Crystal  Space group  System  Theory  Lowest ω_opt(Γ) (< 0 if imaginary) [cm-1]
VTiGe  I4/mmm  under uniaxial strain of -0.5% in the [100] direction  DFT-PBEsol  131.7
Al2ZnV  I-4m2  -  DFT (r2SCAN)  182.3